Simulation summary

We ran PBEsol on Ni6Au3Zn2Cu in C2/m and found that its heat of formation is -0.05 eV/atom.
When CsKNaAu3Bi2 in R3m is calculated with PET-OMAD-S (machine-learned potential), the heat of formation is -0.31 eV/atom.